DFT results

formula & space group & case & theory & remark & result \\
\hline
Br2 Cd1 I2 Pb1 & C2/m & two-dimensional crystal, 1-layer slab & PBEsol+D3(BJ) & doubtful & orientationally averaged effective hole mass (harmonic average) 0.911 m_0 \\
Ge1 Si4 & I-4m2 & C on the Ge site, site fraction 1/10 & r2SCAN meta-GGA & - & lattice parameter a 3.843 Å; unit cell dimension c 27.16 Å; avg. dopant–NN distance (4 neighbors) 2.002 Å; relative change in mean atomic volume -2.710 % \\
Au2 Cu1(10-10) slab & P-62m & slab thickness = 13.0 Å & DFT (PBEsol) & - & N(E) within ~0.2 eV of EF 0.326 states/eV per atom \\
Cu1 Fe4 Mn1 O8 & F-43m & neutral Cu antisite on the Fe site, 28-atom cell, chemical potentials of the pure elements & r2SCAN+rVV10 & doubtful: it includes the strain energy of another functional's geometry & defect formation enthalpy ΔHf 2.0 eV \\